Computed values

Compound, Symmetry, Case, Functional, Remark, Result
MgZnSe2, P-4m2, "Er on Zn's site, in the growth that favours it most", r2SCAN+rVV10 with HSE06 band edges, further charges may be stable, energy of defect formation with the Fermi level at the gap centre 0.75 eV
c-Si, -, substitutional Al impurity complexed with a Fe interstitial defect, HSE, -, binding energy for EF at the VBM (> 0 is attractive) 0.83 eV; binding energy for EF at midgap (> 0 is attractive) 0.66 eV; binding energy for EF at the CBM (> 0 is attractive) 0.25 eV; binding energy for neutral pair from neutral constituents (> 0 is attractive) 1.39 eV
cubic Cd4Te3Se, P-43m, "substitutional F impurity at the Te site, growth conditions most conducive to defect formation", r2SCAN+rVV10 with HSE06 band edges, -, energy of defect formation with the Fermi level at the gap centre 1.12 eV
orthorhombic In3SbTe2, Immm, "(010) surface plane, terminated by In3SbTe2 over In3SbTe2", r2SCAN+rVV10, -, "shift of the outer Te atoms toward the vacuum, relative to the slab midplane 0.13 Å; shift of the outer Sb atoms toward the vacuum, relative to the slab midplane 0.05 Å"
ordered zinc-blende SiGe, F-43m, "interstitial W (W_i) diffusion, net charge 0", HSE, "At the highest saddle the closed shell isn't the lowest electronic state; If the spin changes on the way, to 2 unpaired electrons, the barrier in r2SCAN could be as low as 2.16 eV; If the spin changes on the way, to 2 unpaired electrons, the barrier in HSE06 could be as low as 2.18 eV; If the spin changes on the way, to 4 unpaired electrons, the barrier in r2SCAN in the smaller cell could be as low as 2.20 eV", 3D migration barrier 2.62 eV
cubic Y2O3, -, substitutional Al impurity at the Y site complexed with a substitutional Hf impurity at the Y site, HSE, shallow levels aren't counted, most positive stable net charge 2 e; lowest stable q -1 e
monoclinic Ni2Ba2ClF7, P21/m, "(100) surface plane, terminated by 2 F over 2 F and Ba", r2SCAN+U, -, magnetic moment within the atomic spheres of the uppermost Ni atoms 1.71 μ_B
orthorhombic SnAl4O7, Pmn21, H interstitial defect, DD-RSH-CAM, -, (+/-) thermodynamic transition level above the valence band edge 4.42 eV; (+/-) thermodynamic transition level below the conduction band edge 1.80 eV